{"formula": "Bi4SnS7", "sg": "P-3m1", "xc": "rVV10", "electron effective mass [electron masses]": 0.23}
{"formula": "Al2Au3", "sg": "I4/mmm", "xc": "DFT-PBEsol", "formation energy [eV per atom]": -0.4}
{"formula": "Na2TeBr3Cl3", "sg": "Cm", "xc": "DFT-PBEsol", "hole mass (harmonic mean over directions) [m_e]": 2.524}
{"formula": "Al2RhFe", "sg": "P4/mmm", "xc": "DFT-HSE06", "density of states within about 0.2 eV of the Fermi level [states/eV per atom]": 0.231, "spin polarisation near the Fermi level [%]": -26.88, "shear modulus (Hill average) [GPa]": 134.4, "Young's modulus (Hill average) [GPa]": 326.1, "elastic constant C11 [GPa]": 360.2, "elastic constant C12 [GPa]": 92.25}